rev-vdW-DF2 gives the band of the Si-O stretch of OH bonded to Si (one mode per cell) at the reacting site after the step O-H* + SiMe3Cl → O-SiMe2Cl* + CH4 on OH-terminated amorphous SiO<sub>2</sub> (4.1 OH nm⁻²) (1.5 nm² surface cell) (remark: such values missed their lab check in r2SCAN+rVV10; one small patch, and a learned potential made the glass; the product may have lower forms; less sure, as it couples to atoms that were held) an ω<sub>harm</sub> of 888 cm^-1. DFT-r2SCAN predicts that P at the Si position adjacent to a Si vacancy defect in zinc-blende SiC (3C polytype, charge -1, Cs symmetry, local vibrational mode: the 2nd highest of 3, mostly of atoms other than the defect's P, in a phonon gap) (remark: its lab check passed, but had no case like this) has a harmonic vibrational wavenumber of 722 cm^-1. DFT-PBEsol gives the band of the O-H stretch of OH bonded to two Zn (one mode per cell) at the reacting site after the step O-H* + O-SiH2(NEt2)* → (O)2SiH2* + HNEt2 (earlier: SiH2(NEt2)2 binds at O-H and loses NEt2 as HNEt2) on OH-terminated amorphous InGaZnO<sub>4</sub> (6.9 OH nm⁻²) (1.2 nm² surface cell) (remark: such values missed their lab check in r2SCAN+rVV10; one small patch, and a learned potential made the glass; the product may have lower forms) an ω<sub>harm</sub> of 3647 cm^-1. DFT-r2SCAN gives Hf at the Y position adjacent to Si at the Y position in cubic Y<sub>2</sub>O<sub>3</sub> (space group Ia-3, No. 206) (charge -1, C1 symmetry, local vibrational mode: the 2nd highest of 2 found about its light atoms, mainly a stretch of O-Si) (remark: its lab check passed, but had no case like this) a harmonic vibrational wavenumber of 709 cm^-1, a harmonic wavenumber for ²⁸Si → ³⁰Si isotopic substitution at the Si atom of the defect of 703 cm^-1 and a ¹⁸O-labelled mode wavenumber in the harmonic approximation (label replacing one ¹⁶O at 1.72 Å from the Si of the defect) of 685 cm^-1. r2SCAN+rVV10 predicts that a gain peak (mostly the O-H stretch of hydrogen-bonded OH bonded to two Hf; the 3rd highest in wavenumber of 3 such) in the infrared difference spectrum (after less before, reacting groups only, field normal to the surface, 20 cm-1 line width) of the step O-H* + TiCl4 → O-TiCl3* + HCl on hydroxylated (-111) surface of monoclinic HfO<sub>2</sub> with 2.3 terminal OH/nm² and 2.3 bridging OH/nm² (1.3 nm² surface cell) (remark: such values missed their lab check in r2SCAN+rVV10; the product may have lower forms) has an ω<sub>harm</sub> of 3071 cm^-1. DFT-PBEsol predicts that the band of the skeletal bend at C bonded to three C and Hf (mixed with the skeletal bend at CH bonded to two C and Hf; the higher in wavenumber of 2 such; 2 modes per cell) at the reacting site after the step Si-H* + Hf(MeCp)2Me(OMe) → Si-Hf(MeCp)2(OMe)* + CH4 on H-saturated Si(100)-2×1 (two H per dimer, one on each Si) (1.2 nm² surface cell) (remark: the product may have lower forms) has an intensity-weighted average harmonic wavenumber of 615 cm^-1. rev-vdW-DF2 gives the band of the antisymmetric Pt-C stretch of CH bonded to two C and Pt (mixed with the skeletal bend at CH bonded to two C and Pt; one mode per cell) at the reacting site after the step Pt(MeCp)Me3 → C9H15Pt* + H* (Pt(MeCp)Me3 dissociates at a C-H bond of the ring's methyl) on iridium(111) carrying a quarter monolayer of oxygen in fcc hollows, (2×2) (1.0 nm² surface cell) (remark: such values missed their lab check in r2SCAN+rVV10; the product may have lower forms) an ω<sub>harm</sub> of 291 cm^-1. DFT-r2SCAN predicts that C at the As position adjacent to Se at the As position in zinc-blende GaAs (charge 0, Cs symmetry, local vibrational mode: the 3rd highest of 3, mainly a stretch of Ga-C) has a harmonic vibrational wavenumber of 545 cm^-1, a harmonic vibrational frequency (64-site supercell, single k-point) of 547 cm^-1 and an ω<sub>harm</sub> (¹²C → ¹³C at the defect's C) of 525 cm^-1. rev-vdW-DF2 predicts that the band of the rock of CH2 bonded to C and two Ru (one mode per cell) at the reacting site after the step ZnEt2 → ZnEt* + Et* on ruthenium(0001) carrying a quarter monolayer of oxygen in hcp hollows, (2×2) (1.0 nm² surface cell) (remark: such values missed their lab check in r2SCAN+rVV10; the product may have lower forms) has an ω<sub>harm</sub> of 511 cm^-1. DFT-PBEsol gives the band of the rock of CH3 bonded to Si (the highest in wavenumber of 4 such; 3 modes per cell) at the reacting site after the step N-H* + SiMe3(NMe2) → N-SiMe3* + HNMe2 on Si<sub>3</sub>N<sub>4</sub> (amorphous, surface NH<sub>2</sub>: 4.3 nm⁻², surface NH: 4.3 nm⁻²) (1.2 nm² surface cell) (remark: such values missed their lab check in r2SCAN+rVV10; one small patch, and a learned potential made the glass; the product may have lower forms) an intensity-weighted average harmonic wavenumber of 828 cm^-1. HSE06 at r2SCAN's lattice predicts that Al on In's site next to N on O's site in bixbyite In2O3 (space group Ia-3) (charge 0, C1 symmetry, local vibrational mode: the 3rd highest of 3, in a phonon gap) (remark: its lab check passed, but had no case like this) has a harmonic vibrational wavenumber of 272 cm^-1. DFT-PBEsol predicts that the band of the Al-O stretch of OH bonded to two Al (mixed with the bend of OH bonded to two Al; 3 modes per cell) at the reacting site after the step O-H* + MoCl5 → O-MoCl4* + HCl on hydroxylated α-Al2O3(0001), with 15.3 bridging OH per nm² (1.4 nm² cell) (remark: such values missed their lab check in r2SCAN+rVV10; the product may have lower forms; less sure, as it couples to atoms that were held) has an intensity-weighted average harmonic wavenumber of 703 cm^-1. rev-vdW-DF2 predicts that the band of the skeletal bend at N bonded to two C and Hf (mixed with the skeletal bend at Hf bonded to Ge and three N; the higher in wavenumber of 2 such; one mode per cell) at the reacting site after the step Ge-H* + Hf(NEtMe)4 → Ge-Hf(NEtMe)3* + HNEtMe on H-saturated Ge(100)-2×1 (two H per dimer, one on each Ge) (1.3 nm² surface cell) (remark: the product may have lower forms) has an ω<sub>harm</sub> of 415 cm^-1. DFT-r2SCAN predicts that Al at the Ga position adjacent to Si at the Ga position in wurtzite GaN (space group P6<sub>3</sub>mc, No. 186) (charge +1, Cs symmetry, local vibrational mode: the 2nd highest of 9 found about its light atoms, mainly a stretch of N-Si) (remark: further local modes may be missing; may lie within the host's longitudinal optical band) has a harmonic vibrational wavenumber of 776 cm^-1, a harmonic wavenumber for ²⁸Si → ³⁰Si isotopic substitution at the Si atom of the defect of 771 cm^-1 and a harmonic frequency ω with nitrogen-15 substituted for one nitrogen-14 atom at a distance of 1.78 Å from the defect's silicon of 763 cm^-1. PBEsol at r2SCAN's lattice gives O at the As position in zinc-blende AlAs (charge +1, C3v symmetry, local vibrational mode: the 3rd highest of 5, mostly of atoms other than the defect's O, degenerate, in a phonon gap) (remark: its lab check passed, but had no case like this; the structure may be metastable in r2SCAN) a harmonic vibrational frequency (64-site supercell, single k-point) of 309 cm^-1. DFT-r2SCAN gives C at the O position adjacent to C at the O position in monoclinic ZrO<sub>2</sub> (charge +1, at a 3-fold site of O, C1 symmetry, local vibrational mode: the only one, mainly a stretch of C-C) (remark: its lab check passed, but had no case like this) a harmonic vibrational wavenumber of 1651 cm^-1 and a harmonic vibrational frequency with carbon-13 substituted for both of the defect's carbon-12 atoms of 1586 cm^-1.